crystal; space group; system; theory; result
CoGe (cobalt monogermanide); Pnma; (001) surface plane, 9.1 Å thick; PBEsol; electronic density of states near the Fermi level (within about 0.2 eV) 0.798 states/eV per atom
Pt8Ni; I4/mmm; (100) surface, 8.2 Å film; SevenNet-0 (machine-learned potential); surface energy σ 1.9 J m-2